{"formula": "trigonal HfNbSi₂C₄", "sg": "P3m1", "case": "1 + 1 superlattice", "xc": "DFT (PBEsol)", "density of states N(E) averaged over approximately EF ± 0.4 eV [states/eV per atom]": 0.302}
{"formula": "cubic Pb", "sg": "Fm3̄m", "xc": "DFT-LDA", "remark": "doubtful", "density of states N(E) averaged over approximately EF ± 0.4 eV [states/eV per atom]": 0.530}